Computed values

| formula | symmetry | theory | result |
|---|---|---|---|
| Mg3Cu2In2 | R-3m | BEEF-vdW | mean density of states in a window of roughly ±0.2 eV centred on EF 0.307 states/eV per atom |
| ZnGa2GeO6 | R3 | DFT-PBEsol | reciprocal of the direction-averaged inverse hole effective mass 1.982 m0; G_VRH 80.43 GPa; Young's modulus E in the Hill approximation 213.4 GPa; c11 360.4 GPa; c12 174.3 GPa |